Simulation summary

At the PBE+U level, Ti3VO8 [Pm, #6] shows a computed HOMO-LUMO gap of 1.805 eV.

At the B3LYP level, nitrogen on the sulfur site (6-fold site) in CsFeS2 [Imm2, #44] (1 in 16) shows a computed HOMO-LUMO gap of 1.361 eV, a total spin magnetic moment of the cell of 1 Bohr magnetons and a largest single-site spin moment (m_max) of 3.456 Bohr magnetons.

At the DFT (PBEsol) level, germanium on the aluminum site in ordered In0.75Al0.25N [P3m1, #156] (1 in 4) shows a computed HOMO-LUMO gap of 0.000 eV.

According to DFT (PBE), a neutral selenium vacancy (3-fold site) in ordered Sb2Se1.5Te1.5 [P-1, #2] (30-atom cell) has a computed HOMO-LUMO gap of 0.172 eV.

According to DFT-LDA, the neutral hydrogen interstitial in In6PAs5 [P3m1, #156] (36-atom cell) has a computed HOMO-LUMO gap of 0.000 eV.

At the LAK level, a neutral H interstitial in NiS [P42/mmc] (32-atom cell) shows a computed HOMO-LUMO gap of 0.000 eV.

At the PBEsol+D3(BJ) level, cerium on the lanthanum site in LaAlO3 [Imma, #74] (25% Ce) (remark: doubtful) shows a computed HOMO-LUMO gap of 0.000 eV.

According to DFT-LDA, antimony on the silicon site in β-MoSi2 (1 in 18) has a computed HOMO-LUMO gap of 0.000 eV.

According to HSE06@PBE, nitrogen on the oxygen site in LiAlC2O6 [R-3, #148] (1 in 24) has a computed HOMO-LUMO gap of 3.374 eV, a total spin magnetic moment of the cell of 1 Bohr magnetons and a largest single-site spin moment (m_max) of 0.294 Bohr magnetons.

According to DFT-LDA, a neutral bismuth vacancy (next to 1 Se and 5 Te) in BiSbSeTe2 [P1, #1] (30-atom cell) has a computed HOMO-LUMO gap of 0.000 eV.

At the r2SCAN+D3(BJ) level, BiSb3SeTe5 [Cm, #8] shows a computed HOMO-LUMO gap of 0.123 eV.

According to HSE06 hybrid DFT, neutral niobium on the tantalum site in ordered Ta0.5Nb0.5P [Imm2, #44] (under -2% of biaxial strain in the (001) plane ({001} on the underlying tetragonal axes), 36-atom cell) has a computed HOMO-LUMO gap of 0.188 eV.

At the DFT (PBE) level, oxygen on the fluorine site in Li3FeF6 [P-31m, #162] (16.7% O) shows a computed HOMO-LUMO gap of 1.290 eV.

At the DFT-LDA level, Ti substituting for Tl (next to 1 As and 3 P) in TlAlPAs [R3m] (1 in 8) shows a computed HOMO-LUMO gap of 0.000 eV.

According to HSE06 hybrid DFT, carbon on the nitrogen site (next to 2 B) in a sheet of AlBN2 (1 in 16) has a computed HOMO-LUMO gap of 2.600 eV and a largest single-site spin moment (m_max) of 0.339 Bohr magnetons.

At the DFT (PBE) level, a neutral tin vacancy in HfZrSnSe6 [P3m1, #156] (36-atom cell) (remark: doubtful: the moment doesn't fit the electron count, so bands are partly filled on this k-mesh) shows a computed HOMO-LUMO gap of 0.000 eV.

At the B3LYP level, nitrogen on the oxygen site (3-fold site) in monoclinic ZnWO4 (12.5% N) shows a computed HOMO-LUMO gap of 2.326 eV, a total spin magnetic moment of the cell of 1 Bohr magnetons and a largest single-site spin moment (m_max) of 0.568 Bohr magnetons.

According to DFT (PBE), a neutral Sb-on-Ge antisite (site 1 of 2) in Ge2Sb2Te5 [Cm] (36-atom cell) has a computed HOMO-LUMO gap of 0.000 eV.

At the DFT (PBE) level, In substituting for Cd in CdSnS3 [R-3] (1 in 6) shows a computed HOMO-LUMO gap of 0.000 eV.

At the DFT-LDA level, chlorine on the selenium site (next to 3 Pt) in TiPtS2Se2 [P3m1, #156] (12.5% Cl) shows a computed HOMO-LUMO gap of 0.000 eV.

According to r2SCAN meta-GGA, ordered SnSe0.5Te0.5 [R-3m, #166] (remark: doubtful: the k-points may have missed a band edge, or a crossing of bands) has a computed HOMO-LUMO gap of 0.107 eV.

According to DFT (PBE), a neutral antimony vacancy (next to 3 Al and 1 Ga) in GaAl5As4Sb2 [P1, #1] (24-atom cell) has a computed HOMO-LUMO gap of 0.000 eV.

At the HSE06 hybrid DFT level, bismuth on the tin site (site 2 of 2) in TiSn2S3Se3 [P3m1, #156] (1 in 8) (remark: doubtful: the step to a band edge, which was taken from another method's bands, may not hold here) shows a computed HOMO-LUMO gap of 0.000 eV.

According to rSCAN, a neutral tin vacancy (site 6 of 7) in ordered Sn0.875Si0.125 [P3m1, #156] (32-atom cell) has a computed HOMO-LUMO gap of 0.000 eV.